formula; space group; system; functional; incompressibility [GPa]
Ti4TaCu5; No. 123; -; PET-OMat-S (machine-learned potential); 129
Pb6SiGeO2; No. 123; fixed Ca6SiGeO2 cell; r²SCAN; 120